Simulation summary

crystal, case, functional, remark, adsorption energy before reaction (negative if bound) [eV]
a-SiO₂ slab carrying 1.4 free OH per nm² of surface, "etch step (*O)3Si(OH) + HF(g) → (*O)2SiF(OH) + *OH (HF breaking the Si-O back bond), Si center with Si-O distances of 1.62, 1.63, 1.65 and 1.66 Å before reaction, 1.66 Å bond cleaved, 1.45 nm² simulation cell", RPBE//r²SCAN+rVV10, "not checked against measurements; one patch of a glass that a learned potential made; one site of one small amorphous model; the surface is metastable, as it has a lower form", -0.16